DFT-r2SCAN run on GaAs (F-43m, #216), stretched along [111] with all other stress components relaxed to a constant 4 GPa hydrostatic pressure, stress and strain in excess of their hydrostatic values finished: strain enthalpy at 15% tensile strain = 196.3 meV/atom, strain enthalpy at 17.5% tensile strain = 253.2 meV/atom, strain enthalpy at 20% tensile strain = 310.7 meV/atom, strain enthalpy at 22.5% tensile strain = 365.6 meV/atom
DFT-r2SCAN run on C (Fd-3m, #227), stretched along [111] with all other stress components relaxed to a constant 8 GPa hydrostatic pressure, stress and strain in excess of their hydrostatic values finished: strain enthalpy at 1% tensile strain = 2.1 meV/atom, strain enthalpy at 2.5% tensile strain = 13.1 meV/atom, strain enthalpy at 5% tensile strain = 49.6 meV/atom, strain enthalpy at 7.5% tensile strain = 104.9 meV/atom, strain enthalpy at 10% tensile strain = 174.2 meV/atom, strain enthalpy at 12.5% tensile strain = 252.2 meV/atom
DFT-r2SCAN run on Si (Fd-3m, #227), sheared along [11-2] on (111) with all other stress components relaxed to a constant 2 GPa hydrostatic tension, stress and strain in excess of their hydrostatic values finished: enthalpy of deformation (21% strain in shear) = 136.4 meV/atom, enthalpy of deformation (24.5% strain in shear) = 176.5 meV/atom, enthalpy of deformation (28% strain in shear) = 218.7 meV/atom, enthalpy of deformation (31.5% strain in shear) = 262.9 meV/atom, enthalpy of deformation (35% strain in shear) = 307.9 meV/atom, enthalpy of deformation (38.5% strain in shear) = 352.4 meV/atom